Task: estimate the GGA-PBEsol result for W₅MoNi₂ [#115].
Answer: average volume per atom 14.4 Å^3/atom